When the H-C pair (H(i)–C(As)) in zinc-blende boron arsenide (0 charge state, C_3v configuration) is calculated with PBEsol at r2SCAN's lattice, the H–C bond length at the defect (64-site supercell, single k-point) is 1.246 Å.